DFT results

Crystal; Symmetry; Functional; Remark; Top optical phonon [cm-1]
GeSn6C; P3m1; PET-MAD-S 1.6 (machine-learned potential); without LO-TO splitting; 539